- GaAl4As5 (space group I-4m2): GFN1-xTB (tight binding) cell volume per atom 22 A^3/atom
- L12 ZrRh3 (space group Pm-3m), +1.2% biaxial strain in the (111) plane: r²SCAN (remark: without LO-TO splitting) highest Γ-point phonon frequency 206 1/cm
- ordered Ga₀.₈Al₀.₂P (space group I4̄, No. 82): HISS lowest optical phonon frequency at Γ (imaginary shown as negative) 127.5 1/cm
- ZrTa2C (space group Cmmm): optPBE-vdW (remark: without LO-TO splitting) highest Γ-point phonon frequency 717 1/cm
- BaSr2NiSi2O8 (space group P-3m1): GGA-PBEsol (remark: without LO-TO splitting) highest Γ-point phonon frequency 992 1/cm
- Mn₂CdNAs (space group Cmcm, No. 63): GGA-PBEsol (remark: without LO-TO splitting) highest Γ-point phonon frequency 813 1/cm
- VNb₃C₂N₂ (space group R3̄m, No. 166): GGA-PBEsol formation energy -0.9 eV atom⁻¹
- GaLa₄Mg (space group P4/mmm, No. 123): HSE calculated band gap 0.0 eV
- PdSrO₃ (space group P6₃22, No. 182): r2SCAN+D3(BJ) calculated band gap 2.0 eV
- TiSiC2 (space group P-4m2): PET-OMAD-S (machine-learned potential) elastic stiffness c44 42.40 GPa, ν_VRH 0.358, polycrystalline longitudinal sound velocity 8.572 km/s, shear sound speed (polycrystalline) 4.035 km/s, elastic-constant Debye temperature T_D 596.4 K
- Al₄PAs₂Sb (space group R3m, No. 160), +3% axial strain in the [0001] direction: GFN1-xTB (tight binding) cell volume per atom 23 A^3/atom
- TiNb2Al9 (space group Fmmm), at 2.5 GPa: GGA-PBEsol lowest optical phonon frequency at Γ (imaginary shown as negative) 129.4 1/cm